DFT results

RuSi [P63/mmc]
functional: hybrid DFT (HSE06)
remark: doubtful: it includes the strain energy of another functional's geometry
energy relative to the P4/nmm structure: 66.77 meV/atom

In2AsSb [P4/nmm], started as Pmmn
functional: DFT (r2SCAN)
energy relative to the P4/nmm structure: 0.00 meV/atom

PbO [P63mc]
functional: ωB97X
remark: doubtful: it includes the strain energy of another functional's geometry
energy relative to the P4/nmm structure: 288.3 meV/atom

TiNiCu2 [F-43m]
functional: DFT (LDA)
remark: doubtful: it includes the strain energy of another functional's geometry
energy relative to the P4/nmm structure: 27.27 meV/atom

EuSe2 [Immm]
functional: MACE-MPA-0 (machine-learned potential)
energy relative to the P4/nmm structure: 72.12 meV/atom

NaHSe [C2/m]
functional: RPA@r2SCAN
remark: doubtful: it includes the strain energy of another functional's geometry
energy relative to the P4/nmm structure: 42.00 meV/atom

CoNi [C2/m]
functional: PET-OMat-S (machine-learned potential)
energy relative to the P4/nmm structure: 8.38 meV/atom